Simulation summary

Calculations on an extra Cu atom in amorphous GeSe (charge -1, Fermi level at mid-gap, mean over cells' lowest sites) with r²SCAN (remark: not checked against measurements; a learned potential made the glass) yield a formation energy with μ_Cu = E(bulk Cu) of -0.02 eV and an E_sol vs. isolated Cu atom of -3.92 eV.